DFT results

Tl3OsF8 (space group P63mc) by r2SCAN => electrons per atom (filled shells, F 2p) 5.5, band centre from the valence band top (filled shells, F 2p) -4.43 eV